r²SCAN predicts that SrPtAl (No. 62) has a principal EFG component Vzz at the Pt site of 18.1 ×10²¹ V/m² and a quadrupole asymmetry parameter for platinum of 0.41. r²SCAN gives SrSO4 (No. 14) (at 600 kelvin) a median MFP of heat-carrying phonons of 3.7 nm. r2SCAN with HSE06 band edges gives an oxygen self-interstitial (O_i) in LiTa3O8 (No. 15) (growth conditions giving the lowest defect formation energy) a charge-state +3 formation energy (EF at the VB maximum) of -0.68 eV, a charge-state +2 formation energy (EF at the VB maximum) of 0.10 eV, a charge-state +1 formation energy (EF at the VB maximum) of 1.17 eV, a charge-state 0 formation energy (EF at the VB maximum) of 2.98 eV, a charge-state -1 formation energy (EF at the VB maximum) of 5.97 eV and a charge-state -2 formation energy (EF at the VB maximum) of 7.69 eV. r²SCAN gives Ni2Rh3Pt (No. 12) a principal EFG component Vzz at the Pt site of 4.45 ×10²¹ V/m² and a quadrupole asymmetry parameter for platinum of 0.66. r²SCAN gives GaMo4Se8 (No. 216) a valence-band effective DOS at room temperature of 5.4e+20 cm⁻³, a splitting between the top valence band and the next same-spin band of 0.00 eV and an energy distance to the opposite-spin VBM of 0.08 eV. r2SCAN with HSE06 band edges predicts that Sc on Hf's site in Ag2HfF6 (P-62m) (in the growth that favours it most) (remark: further charges may be stable) has a charge-state 0 formation energy (EF at the VB maximum) of 0.05 eV and a charge-state -1 formation energy (EF at the VB maximum) of 1.94 eV. r2SCAN+rVV10 gives Rb2HgBe2Br6 (No. 2) an absolute value of the nuclear quadrupole coupling constant of mercury of 66.6 MHz and a highest NQR transition frequency for Hg of 35.3 MHz. HSE06 with a spin-orbit shift predicts that PtSeS on PbFI has a computed Eg(bottom layer) of 2.692 eV and a computed Eg(top layer) of 2.111 eV. revTPSS gives SbSBr (No. 62) a computed direct band gap of 1.86 eV. In the lab, it shows a band gap of 2.2 eV (single crystal, photoconductivity spectrum). r²SCAN predicts that Cu3Au2Zn3 (No. 47) has a principal EFG component Vzz at the Au site of 5.29 ×10²¹ V/m², a quadrupole asymmetry parameter for gold of 0.91, an absolute value of the nuclear quadrupole coupling constant of gold of 70.0 MHz and a highest NQR transition frequency for Au of 39.5 MHz. r2SCAN+SOC gives Ca3AsP (No. 14) (remark: The undoped crystal's own electrons and holes change the coefficient by 10 μV/K or more up to 10¹⁸ per cm³ at 900 K, and the second set's often at heavier doping and lower temperature too. Those values hang on the gap, and on giving electrons and holes the same relaxation time. r2SCAN usually makes a gap too narrow. HSE06 gives these bands a gap of 1.48 eV) a S_undoped(900 K) with DOS scattering of -38 μV/K. r2SCAN+rVV10 predicts that K2AuVSe4 (No. 70) has an absolute value of the nuclear quadrupole coupling constant of gold of 159 MHz and a highest NQR transition frequency for Au of 79.8 MHz.